First-principles data

We ran DFT (r2SCAN) on Ni0.57Zr0.35Si0.08 metallic glass (remark: a learned potential made the glass) and found that its harmonic heat capacity (500 K) is 0.360 J/(g K) and its harmonic heat capacity (600 K) is 0.362 J/(g K).

We ran r2SCAN+rVV10 on a-Zn0.79Si0.21Ox (remark: a learned potential made the glass) and found that its harmonic heat capacity (100 K) is 0.249 J/(g K), its harmonic heat capacity (150 K) is 0.351 J/(g K), its harmonic heat capacity (200 K) is 0.429 J/(g K), its harmonic heat capacity (250 K) is 0.489 J/(g K), its harmonic heat capacity (300 K) is 0.534 J/(g K) and its harmonic heat capacity (400 K) is 0.594 J/(g K).

When amorphous silicon aluminum oxynitride (Si0.75Al0.25O0.768N0.738) is calculated with r2SCAN+rVV10 (remark: a learned potential made the glass), the harmonic heat capacity (100 K) is 0.201 J/(g K), the harmonic heat capacity (150 K) is 0.357 J/(g K), the harmonic heat capacity (200 K) is 0.498 J/(g K), the harmonic heat capacity (250 K) is 0.619 J/(g K), the harmonic heat capacity (300 K) is 0.720 J/(g K) and the harmonic heat capacity (400 K) is 0.872 J/(g K).

When a-Ti0.62Ta0.23Sc0.1Zr0.05O2.06 is calculated with r2SCAN+rVV10 (remark: a learned potential made the glass), the harmonic heat capacity (100 K) is 0.185 J/(g K), the harmonic heat capacity (150 K) is 0.293 J/(g K), the harmonic heat capacity (200 K) is 0.380 J/(g K), the harmonic heat capacity (250 K) is 0.445 J/(g K), the harmonic heat capacity (300 K) is 0.494 J/(g K) and the harmonic heat capacity (400 K) is 0.557 J/(g K).

We ran DFT (r2SCAN) on Fe0.56Co0.2Zr0.13B0.11 metallic glass (remark: a learned potential made the glass) and found that its harmonic heat capacity (500 K) is 0.426 J/(g K) and its harmonic heat capacity (600 K) is 0.432 J/(g K).

When amorphous silicon boron oxynitride (Si0.95B0.05O0.067N1.272) is calculated with r2SCAN+rVV10 (remark: a learned potential made the glass), the harmonic heat capacity (100 K) is 0.157 J/(g K), the harmonic heat capacity (150 K) is 0.307 J/(g K), the harmonic heat capacity (200 K) is 0.450 J/(g K), the harmonic heat capacity (250 K) is 0.578 J/(g K), the harmonic heat capacity (300 K) is 0.687 J/(g K) and the harmonic heat capacity (400 K) is 0.853 J/(g K).

When amorphous hafnium aluminum oxynitride (Hf0.7Al0.3O1.084N0.51) is calculated with r2SCAN+rVV10 (remark: a learned potential made the glass), the harmonic heat capacity (500 K) is 0.360 J/(g K) and the harmonic heat capacity (600 K) is 0.374 J/(g K).

When a-Si0.49Al0.32P0.19O1.94 is calculated with r2SCAN+rVV10 (remark: a learned potential made the glass), the harmonic heat capacity (100 K) is 0.265 J/(g K), the harmonic heat capacity (150 K) is 0.417 J/(g K), the harmonic heat capacity (200 K) is 0.547 J/(g K), the harmonic heat capacity (250 K) is 0.655 J/(g K), the harmonic heat capacity (300 K) is 0.745 J/(g K) and the harmonic heat capacity (400 K) is 0.881 J/(g K).

When a-Si0.56Mg0.32Y0.12O1.62 is calculated with r2SCAN+rVV10 (remark: a learned potential made the glass), the harmonic heat capacity (500 K) is 0.898 J/(g K) and the harmonic heat capacity (600 K) is 0.947 J/(g K).

When amorphous silicon lanthanum zirconium oxynitride (Si0.52La0.29Zr0.19O1.026N0.553) is calculated with r2SCAN+rVV10 (remark: a learned potential made the glass), the harmonic heat capacity (100 K) is 0.181 J/(g K), the harmonic heat capacity (150 K) is 0.272 J/(g K), the harmonic heat capacity (200 K) is 0.346 J/(g K), the harmonic heat capacity (250 K) is 0.405 J/(g K), the harmonic heat capacity (300 K) is 0.453 J/(g K) and the harmonic heat capacity (400 K) is 0.519 J/(g K).

When a-Zr0.36La0.26Si0.26Hf0.12O1.87 is calculated with r2SCAN+rVV10 (remark: a learned potential made the glass), the harmonic heat capacity (500 K) is 0.491 J/(g K) and the harmonic heat capacity (600 K) is 0.510 J/(g K).

When amorphous Si93Sr7 oxynitride with 67% N is calculated with r2SCAN+rVV10 (remark: a learned potential made the glass), the harmonic heat capacity (500 K) is 0.890 J/(g K) and the harmonic heat capacity (600 K) is 0.953 J/(g K).